C$_{7}$H$_{10}$Al$_{3}$FNO$_{12}$P$_{3}$ (#2), v$_{\mathrm{O}}$, 2i, frac. coords. 0.35 1.0 0.81, atomic μ fixed by the host's decomposition phases by r2SCAN+rVV10 with HSE06 band edges (remark: further charges may be stable) -> E$_{form}$ at the VBM (q = +1) -0.95 eV, E$_{form}$ at the VBM (q = 0) 1.96 eV
Ba$_{5}$Si$_{3}$(100) surface (#130), Ba termination above Ba and Si by DFT-r2SCAN -> E$_{surf}$ 0.65 J/m^2
Zr$_{2}$N$_{2}$S(10$\bar{1}$0) surface (#164), a half-occupied layer of S termination above ZrN, from the bulk band edges by DFT-HSE06 -> E$_{vac}$ − E$_{CBM}$ 4.65 eV
C$_{8}$H$_{8}$Br$_{2}$CoN$_{2}$S$_{2}$(10$\bar{1}$) surface (#15), Br termination above 2 H by r2SCAN+rVV10 -> perpendicular relaxation of the outermost bromine atoms away from the slab's central plane -0.09 angstrom
TaMoC (#129) by DFT-r2SCAN -> shortest Mo–C distance 2.12 angstrom, shortest Ta–C distance 2.16 angstrom
ScRhF6 (R-3), interstitial Rh by r2SCAN with HSE06 band edges -> transition level ε(+3/+2) measured from the VBM 0.32 eV, transition level ε(+3/+2) measured down from the CBM 4.00 eV, transition level ε(+2/+1) measured from the VBM 1.43 eV, transition level ε(+2/+1) measured down from the CBM 2.89 eV, transition level ε(+1/0) measured from the VBM 2.65 eV, transition level ε(+1/0) measured down from the CBM 1.68 eV
Pb$_{2}$HgCrO$_{6}$(001) surface (#2), O termination above PbO, from the bulk band edges by r2SCAN+rVV10 -> ionization potential 6.57 eV
ZrP$_{2}$O$_{7}$ (#58), S$_{\mathrm{O}}$, 8h position, fractional coordinates 0.2, 0.93, 0.27 by r2SCAN with HSE06 band edges (remark: further charges may be stable; The perfect crystal gains by a distortion that a defect or a carrier set off in another calculation, so it is probably unstable at 0 K, and these numbers are for the undistorted form) -> transition level ε(+2/+1) measured from the VBM 0.54 eV, transition level ε(+2/+1) measured down from the CBM 5.53 eV, transition level ε(+1/0) measured from the VBM 1.48 eV, transition level ε(+1/0) measured down from the CBM 4.59 eV